Calculated properties

Crystal & System & Theory & Remark & ⁷¹Ga quadrupolar coupling constant C_Q [MHz] \\
\hline
amorphous InGaZnO4 (a-InGaZnO4) & Ga atom (bonded to 4 O; 3.23 Å from the defect) at interstitial H (charge -1; as H on metal; nearest metals In at 1.9 Å, In at 2.0 Å, Ga at 3.2 Å, Ga at 3.3 Å and Ga at 3.4 Å) & LAK on r2SCAN geometries & such values missed their lab check; a learned potential made the glass; usually not the lowest form at this charge; includes a lasting rearrangement of the glass & 16.8 \\